We ran hybrid DFT (HSE06) on Ta₂SrBa₃O₉ in P3̄m1, No. 164 ((101̄0) plane strained biaxially by -1.2%) and found that its calculated direct band gap is 5.099 eV, its elastic strain energy is 2.553 meV per atom and its ⟨σ∥⟩ (tension positive) is -2.213 GPa.
We ran hybrid DFT (HSE06) on ordered W₀.₅Mo₀.₅O₃ in R3m, No. 160 (+2% axial strain along [0001] at fixed cross-section) and found that its calculated direct band gap is 3.602 eV, its elastic strain energy is 3.409 meV per atom and its uniaxial stress (+ tensile, − compressive) is 3.813 GPa.